With DFT-PBEsol, we obtain for Zn2Ta [No. 194] (remark: doubtful) an average DOS within approximately ±0.4 eV of the Fermi level of 0.506 states/eV per atom.

Calculations on RbAgCuBr4 [P42/mmc] (-2% biaxial strain in the (100) plane) with DFT-PBEsol yield an average DOS within approximately ±0.4 eV of the Fermi level of 0.191 states/eV per atom, a strain energy of 2.404 meV/atom and a mean in-plane stress (negative in compression) of -0.547 GPa.

Calculations on ReVMo2S8 [No. 25] (+1% (010) biaxial strain) with PBE+D3(BJ) yield an average DOS within approximately ±0.4 eV of the Fermi level of 0.410 states/eV per atom, a strain energy of 2.114 meV/atom and a mean in-plane stress (negative in compression) of 2.211 GPa.

With DFT-PBE, we obtain for In4Al2Sb2PN3 [Pm] (remark: doubtful) an average DOS within approximately ±0.4 eV of the Fermi level of 0.145 states/eV per atom.

Calculations on WSeTe [No. 6] with DFT (LDA) yield an average DOS within approximately ±0.4 eV of the Fermi level of 0.287 states/eV per atom.

Calculations on indium [No. 166] with PBE+rVV10L (remark: doubtful: it relaxed to a cell whose proportions differ from the given one's by over 8%) yield an average DOS within approximately ±0.4 eV of the Fermi level of 0.454 states/eV per atom.

With DFT (LDA), we obtain for Mo2Nb2Hf2C5 [No. 8] (+1.6% biaxial strain parallel to (001), zero out-of-plane strain) an average DOS within approximately ±0.4 eV of the Fermi level of 0.361 states/eV per atom.

Calculations on MoNb2N3 [No. 187] with DFT-r2SCAN yield an average DOS within approximately ±0.4 eV of the Fermi level of 0.347 states/eV per atom.

With DFT (LDA), we obtain for VW3GeSi7 [No. 107] an average DOS within approximately ±0.4 eV of the Fermi level of 0.262 states/eV per atom.

With revPBE, we obtain for InCuO [Aem2] (-2% uniaxial strain along [100]) an average DOS within approximately ±0.4 eV of the Fermi level of 0.188 states/eV per atom, a strain energy of 0.178 meV/atom and a uniaxial tensile stress (negative in compression) of -0.184 GPa.

Calculations on VNb3O8 [No. 10] with r2SCAN+rVV10 yield an average DOS within approximately ±0.4 eV of the Fermi level of 0.400 states/eV per atom, a spin polarization near EF of 40.29 % and a maximum site-projected spin moment of 1.959 μB.

Calculations on Sn4Cu3O12 [No. 204] with r2SCAN+rVV10 yield an average DOS within approximately ±0.4 eV of the Fermi level of 0.228 states/eV per atom, a spin polarization near EF of 88.73 % and a maximum site-projected spin moment of 0.227 μB.